DFT results

We ran r²SCAN+rVV10 on a (111)-oriented MgIn3N4 surface (P-43m) and found that its γ_surf is 1.73 J/m^2.
When a (221)-oriented SrLaGa3O7 surface (Cmm2) is calculated with r²SCAN, the γ_surf is 1.10 J/m^2.